{"compound": "orthorhombic VIrRhCo", "space_group": "Pmmm", "method": "AM05", "DOS within ~0.2 eV of EF [states/eV per atom]": 0.620, "⟨vF⟩ [10⁵ m/s]": 4.105}
{"compound": "1T-MnTe2", "space_group": "P-3m1", "method": "rev-vdW-DF2", "DOS within ~0.2 eV of EF [states/eV per atom]": 0.754, "⟨vF⟩ [10⁵ m/s]": 3.711, "spin polarisation near the Fermi level [%]": -13.32, "Hill shear modulus [GPa]": 16.27, "E_VRH [GPa]": 41.91, "stiffness matrix element C11 [GPa]": 66.46}
{"compound": "tetragonal Hf2Fe2In", "space_group": "P4/mbm", "system": "fixed Ti2Fe2In cell", "method": "TM", "DOS within ~0.2 eV of EF [states/eV per atom]": 0.700, "spin polarisation near the Fermi level [%]": -15.83, "maximum spin magnetic moment on a single atom [Bohr magnetons]": 1.383}
{"compound": "Pd6Ni", "space_group": "C2/m", "method": "hybrid DFT (HSE06)", "DOS within ~0.2 eV of EF [states/eV per atom]": 0.512, "spin polarisation near the Fermi level [%]": -51.80, "maximum spin magnetic moment on a single atom [Bohr magnetons]": 1.563}
{"compound": "hexagonal FeSn", "space_group": "P6/mmm", "method": "TM", "DOS within ~0.2 eV of EF [states/eV per atom]": 0.674, "spin polarisation near the Fermi level [%]": -12.76, "maximum spin magnetic moment on a single atom [Bohr magnetons]": 1.993, "observed": "ordered moment 1.5 μB (B35, for Fe, 77 K)"}
{"compound": "hexagonal Sc3Ir2Ag3", "space_group": "P-62m", "method": "r²SCAN+SOC", "DOS within ~0.2 eV of EF [states/eV per atom]": 0.437}
{"compound": "trigonal HfVS2Se2", "space_group": "P-3m1", "method": "rVV10", "DOS within ~0.2 eV of EF [states/eV per atom]": 0.317, "spin polarisation near the Fermi level [%]": 73.96, "Hill shear modulus [GPa]": 23.54, "E_VRH [GPa]": 58.69, "stiffness matrix element C11 [GPa]": 115.4, "stiffness matrix element C12 [GPa]": 32.04}
{"compound": "tetragonal TaIr2Al5", "space_group": "I4/mmm", "system": "fixed TaCo2Al5 cell", "method": "BLYP", "DOS within ~0.2 eV of EF [states/eV per atom]": 0.136}
{"compound": "cubic V6RhGa", "space_group": "Pm-3", "method": "DFT (r2SCAN)", "DOS within ~0.2 eV of EF [states/eV per atom]": 0.974}
{"compound": "orthorhombic TaW2Ge", "space_group": "Ama2", "method": "N12", "DOS within ~0.2 eV of EF [states/eV per atom]": 0.417}
{"compound": "tetragonal Mg4In3Ge", "space_group": "P4/mmm", "method": "AM05", "remark": "doubtful", "DOS within ~0.2 eV of EF [states/eV per atom]": 0.391}
{"compound": "rhombohedral Hf3ZrCN2", "space_group": "R3m", "system": "[11-20] axis strained uniaxially by +4.5%", "method": "DFT (r2SCAN)", "DOS within ~0.2 eV of EF [states/eV per atom]": 0.353}
{"compound": "tetragonal Ti3WRu3Co", "space_group": "P4mm", "method": "LDA+SOC", "DOS within ~0.2 eV of EF [states/eV per atom]": 0.749, "maximum spin magnetic moment on a single atom [Bohr magnetons]": 1.092, "magnitude of the largest atomic orbital magnetic moment [Bohr magnetons]": 0.091}
{"compound": "hexagonal CaZnGe", "space_group": "P63/mmc", "method": "hybrid DFT (HSE06)", "DOS within ~0.2 eV of EF [states/eV per atom]": 0.105}
{"compound": "tetragonal YLuIn2Al4", "space_group": "P4/mmm", "method": "r²SCAN+SOC", "DOS within ~0.2 eV of EF [states/eV per atom]": 0.343}
{"compound": "TiTaNbMo6", "space_group": "P312", "method": "DFT (PBEsol)", "DOS within ~0.2 eV of EF [states/eV per atom]": 0.705}
{"compound": "tetragonal Nb7Cu", "space_group": "I4/mmm", "method": "DFT (PBEsol)", "DOS within ~0.2 eV of EF [states/eV per atom]": 1.020}
{"compound": "hexagonal PtNi7", "space_group": "P-6m2", "system": "+1.5% [11-20] uniaxial strain, lateral dimensions fixed", "method": "DFT (PBEsol)", "DOS within ~0.2 eV of EF [states/eV per atom]": 1.930, "spin polarisation near the Fermi level [%]": -80.03, "maximum spin magnetic moment on a single atom [Bohr magnetons]": 0.722, "strain energy per atom [meV/atom]": 2.924, "uniaxial stress (tension positive) [GPa]": 5.172}
{"compound": "tetragonal In", "space_group": "I4/mmm", "method": "hybrid DFT (HSE06)", "DOS within ~0.2 eV of EF [states/eV per atom]": 0.409, "⟨vF⟩ [10⁵ m/s]": 16.53}
{"compound": "orthorhombic TaMo2Pt2Al4", "space_group": "C222", "system": "at p = 4 GPa", "method": "optB86b-vdW", "DOS within ~0.2 eV of EF [states/eV per atom]": 0.780}
{"compound": "tetragonal Sc4CP2", "space_group": "I4/mmm", "method": "r²SCAN+SOC", "DOS within ~0.2 eV of EF [states/eV per atom]": 0.801}
{"compound": "monoclinic PdNb2S6", "space_group": "C2/m", "system": "+2% [010] uniaxial strain, lateral dimensions fixed", "method": "r²SCAN+rVV10", "DOS within ~0.2 eV of EF [states/eV per atom]": 0.107}
{"compound": "beta-Cr2N", "system": "at p = 8 GPa", "method": "DFT (PBEsol)", "DOS within ~0.2 eV of EF [states/eV per atom]": 1.009}
{"compound": "W3Co4Ag", "space_group": "P3m1", "system": "on the lattice of Ti3Co4Ag", "method": "DFT (PBEsol)", "DOS within ~0.2 eV of EF [states/eV per atom]": 1.024, "spin polarisation near the Fermi level [%]": -34.06, "maximum spin magnetic moment on a single atom [Bohr magnetons]": 1.673}